- LuSc₃O₆ in R3̄: DFT (LDA) volume 12.3 Å³/atom
- Zr₂As in I4/mmm, at 16 GPa: SOGGA11 volume 17.9 Å³/atom